First-principles data

BLYP run on Ag4AlMg3 [I4/mmm, No. 139], keeping the Mg3Pd4Al lattice finished: density of states within about 0.2 eV of the Fermi energy = 0.205 states/eV per atom
r2SCAN meta-GGA run on ordered Ba2Al0.5In0.5SnSb [Pm, No. 6], keeping the Ba4AlInSn2As2 lattice finished: density of states within about 0.2 eV of the Fermi energy = 0.142 states/eV per atom